{"formula": "(001)Si/SiO2 structure (model no. 4)", "case": "O atom (bonded to 3 Si at 1.71 to 1.81 Å; 1.7 Å from the defect's centre; 2.8 Å into the amorphous SiO2 from the interface) at a Si dangling bond (backed by three O) (charge +1; 3.4 Å into the amorphous SiO2 from the interface) in a stack", "xc": "HSE06 ΔSCF", "remark": "atoms' shifts narrowly missed their lab check; one small model of the interface", "core-level O 1s binding-energy shift (relative to the mean line inside the amorphous SiO2 without the defect) [eV]": 2.59}
{"formula": "the aqueous equilibrium [TiF3(H2O)3]⁺ + F⁻ ⇌ [TiF4(H2O)2] + H2O", "xc": "r²SCAN-D4/SMD//B3LYP-D4 with no outer waters", "remark": "the same calculation in ωB97M-V/SMD missed its lab check; the method's mean absolute error on like measurements is 8.8 log units", "log10 of the binding constant at 25 °C": 27.3}
{"formula": "bare RuAl(110)", "case": "F atom (bonded to N; one of 3 alike) of intact adsorbed NF3, coverage 1.00 per nm²", "xc": "RPBE ΔSCF on r²SCAN+rVV10 geometries", "remark": "its lab check passed, but had no case like this; at best metastable, as a reacted form is lower", "core-level F 1s binding energy (from the Fermi level, calibrated to one measured line) [eV]": 685.12}
{"formula": "regular C-C bond with added 2 H near the interface of SiO2 on the polar faces of 4H-SiC (model 4)", "case": "1.1 Å deep in 4H-SiC, interface 1, Si-face (0001) 4H-SiC/SiO2", "xc": "HISS", "remark": "one site in one model; the defect moves or rebonds away from this site; the same calculation in HSE06 missed its lab check", "transition level above valence band of 4H-SiC (+2/0) [eV]": 0.59}
{"formula": "β-Si3N4(0001) with 6.0 × 10^14 cm⁻² NH2 and 6.0 × 10^14 cm⁻² NH", "case": "etch step (*N)2(*NH)SiF + H2O(g) → (*N)(*NH)SiF(OH) + *NH (H2O breaking the Si-N back bond (to *N)), 1.50 nm² supercell", "xc": "transition-state theory on ωB97M-V//r²SCAN+rVV10 with a CCSD(T) cluster correction", "remark": "r2SCAN+rVV10 missed its lab check on barriers; a lower path may exist", "log10 of the rate of crossing the barrier in s⁻¹ (from the gas at 1 Torr, per free site, 25 °C)": -37.3, "log10 of the rate of crossing the barrier in s⁻¹ (from the gas at 1 Torr, per free site, 250 °C)": -20.6, "log10 of the rate of crossing the barrier in s⁻¹ (from the gas at 1 Torr, per free site, 600 °C)": -11.6, "log10 of the rate constant of crossing the barrier in s⁻¹ (from the adsorbed state, 25 °C)": -33.6, "log10 of the rate constant of crossing the barrier in s⁻¹ (from the adsorbed state, 250 °C)": -14.5, "log10 of the rate constant of crossing the barrier in s⁻¹ (from the adsorbed state, 600 °C)": -4.3}
{"formula": "non-crystalline silicon oxycarbide containing 9 atom % C but no H (simulation cell Si42C10O64)", "case": "reaction Si-O + HCl → Si-Cl + H-O of one molecule with one Si-O bond, minimum from a search over such bonds", "xc": "PBE0-D3(BJ) on r²SCAN+rVV10 geometries", "remark": "barely checked against measurements; the glass is a bond-switching model; probably about 0.2 eV too low, to judge by coupled cluster on molecules", "transition-state energy (relative to the free gas and the empty glass) [eV]": 0.13}
{"formula": "beta-Ga2O3", "sg": "C2/m", "case": "S on O's site, charge +2, on the O site with 3 Ga at 1.84 to 1.94 Å, atom: Ga with 3 O at 1.80 to 1.84 Å and 1 S at 2.25 Å, 2.2 Å from the defect", "xc": "PBEsol ΔSCF on r²SCAN geometries", "remark": "such values missed their lab check, which had only other elements", "core-level Ga 2p binding-energy shift (relative to the same site in the perfect crystal) [eV]": 0.86, "core-level Ga 2p binding-energy shift (relative to the mean over Ga's sites in the perfect crystal) [eV]": 0.93}
{"formula": "Si2 Ta1", "sg": "P6222", "xc": "DFT (r2SCAN)", "mean Bader charge of Ta [e]": 0.93, "mean Bader charge of Si [e]": -0.47}
{"formula": "θ-Al2O3", "sg": "C2/m", "case": "substitutional Mg on the Al site, lowest-energy configuration for each charge state", "xc": "DD-r²SCAN", "remark": "not checked against measurements", "transition level above valence band (+1/0) [eV]": 1.33, "pressure coefficient of the transition level's height above the valence band (+1/0) [meV/GPa]": -9, "pressure coefficient of the transition level's depth below the conduction band (+1/0) [meV/GPa]": 54}
{"formula": "amorphous SiO2 with one added Mn atom", "case": "net charge +3, Fermi energy at midgap, cell average over ground-state sites", "xc": "DFT (r2SCAN)", "remark": "not checked against measurements; a learned potential made the glass", "solution energy (against bulk Mn) [eV]": 6.61, "solution energy (against a free Mn atom) [eV]": 3.39}
{"formula": "N1 Ti1", "sg": "Fm-3m", "case": "Li interstitial", "xc": "PBEsol on r²SCAN geometries", "remark": "not checked against measurements", "solution energy (against bulk Li) [eV]": 4.10}
{"formula": "dissociation of adsorbed CH3CH2I into adsorbed CH2CH2I and H on CH3-precovered Ru(0001) (5.9 CH3 per nm²)", "case": "supercell area of 1.02 nm²", "xc": "rev-vdW-DF2", "remark": "this method missed its lab check on clean surfaces' barriers; any barrier to entering the layer is left out; the saddle is mainly another motion than the bond's breaking; further bonds break past the saddle; the top lies below the separated reactants or products", "energy of the transition state relative to the gas-phase reactant [eV]": -0.83}
{"formula": "amorphous InGaZnO_x (In/Ga/Zn molar ratio 5/1/6)", "case": "In atom (bonded to 6 O; 2.59 Å from the defect) at an O vacancy holding two H (charge +2; as one H on metal and a hydroxyl; the missing O was bonded to 1 In, 1 Ga and 1 Zn; nearest metals Zn at 1.7 Å, Ga at 2.0 Å, In at 2.8 Å, Zn at 3.3 Å and Zn at 3.3 Å)", "xc": "LAK on r²SCAN geometries", "remark": "such values missed their lab check, which had only other elements; a learned potential made the glass", "quadrupole coupling C_Q of ¹¹⁵In [MHz]": -89}
{"formula": "reaction SiC* → C* + Si* on Si-terminated tetragonal MoSi2(112)", "xc": "r²SCAN+rVV10//rev-vdW-DF2", "remark": "the same calculation in rev-vdW-DF2 missed its lab check; the surface itself rearranges", "activation barrier from the adsorbed reactant [eV]": 1.24}
{"formula": "Cu", "sg": "Fm-3m", "case": "Ru solute atom at the (100) surface, Ru embedded in the topmost layer at the base of the step, replacing one Cu, Ru–Ru spacing 7.6 Å along the step, steps running along [011] between 11.4 Å terraces on non-reconstructed vicinal (9 -1 1)", "xc": "DFT (PBEsol)", "remark": "converged only to about 0.04 eV", "change in the work function from the clean surface's [eV]": 0.11}
{"formula": "amorphous InGaZnO_x (In/Ga/Zn molar ratio 2/1/1)", "case": "O atom (bonded to 4 In at 2.08 to 2.47 Å), defect-free, melt-quenched sample 1", "xc": "r²SCAN with semicore states", "remark": "such values missed their lab check; a learned potential made the glass", "quadrupole coupling C_Q of ¹⁷O [MHz]": 2.88}
{"formula": "a-SiO2 with a surface OH coverage of 4.1 per nm²", "case": "iodoethane adsorbed, A = 1.45 nm², P = 10 Pa", "xc": "transition-state theory on r²SCAN+rVV10", "remark": "not checked against measurements; one patch of a glass that a learned potential made; the slab has a lower form", "log10 of the equilibrium fractional coverage by the intact molecule, ignoring reactions (250 °C)": -5.8}
{"formula": "Ir_4 cluster on the clean W-terminated WC(0001) surface", "case": "before reaction with the surface", "xc": "RPBE", "remark": "the same calculation in r2SCAN+rVV10 missed its lab check; a larger cell may hold a lower, longer shape", "energy of the heaped or upright form less the flat-lying form [eV]": 2.81}
{"formula": "elementary step C2H5* + * → CH3CH* + H* on Mo(110)", "xc": "rev-vdW-DF2", "C-H distance in the transition state (breaking bond) [Å]": 1.62, "magnitude of the transition state's imaginary frequency (rigid slab) [cm-1]": 1060, "net Bader charge on the adsorbate in the transition state [e]": -0.76, "zero-point correction to the forward barrier [eV]": -0.16}
{"formula": "gaseous Rh(acac)", "case": "name: (acetylacetonato)rhodium", "xc": "ωB97M-V//ωB97X-D3(BJ)", "remark": "a ground state's spin is unsure; spin-contaminated", "ground-state spin multiplicity": 1}
{"formula": "gas-phase reaction As(NH2)3 → As(NH2)2 + NH2", "xc": "PBE0-D3(BJ)", "As-N distance to the leaving ligand in the reactant [Å]": 1.856, "total Wiberg-Mayer bond order to the leaving ligand": 0.90, "relaxed force constant of the bond that breaks [N/m]": 304, "Bader charge on the leaving ligand in the reactant [e]": -0.48, "electronic dissociation energy to unrelaxed fragments [kJ/mol]": 329}
{"formula": "AlN(10-10) with NH2 on every surface Al and H on every surface N, one per atom", "case": "reaction N-H* + MoO2Cl2 → N-MoO2Cl* + HCl (first ligand exchange), 0.93 nm² supercell", "xc": "r²SCAN+rVV10", "zero-point correction to the activation barrier (from the adsorbed state) [eV]": -0.15, "zero-point correction to the transition-state energy (relative to the separated reactants) [eV]": -0.04, "zero-point correction to the adsorption energy before reaction [eV]": 0.11, "zero-point correction to the reaction energy (from the separated reactants to the separated products) [eV]": -0.14}
{"formula": "pair of neutral Ca and Cd atoms in vacuum", "case": "Φ = V/V_C, with V_C the bare-nucleus Coulomb repulsion, lowest electronic state found", "xc": "scalar-relativistic r²SCAN", "remark": "not checked against measurements", "screening function (2 Å apart)": 0.000657, "screening function (2.2 Å apart)": 0.000401, "screening function (2.4 Å apart)": 0.000247, "screening function (2.6 Å apart)": 0.000155, "screening function (2.8 Å apart)": 7.02e-05, "screening function (3 Å apart)": 1.66e-05}
{"formula": "HF adsorbed on the clean TaC(100) surface", "case": "0.78 intact molecules per nm²", "xc": "rev-vdW-DF2", "remark": "at best metastable, as a reacted form is lower in r2SCAN+rVV10", "shortest bond from adsorbate F to surface Ta [Å]": 2.48}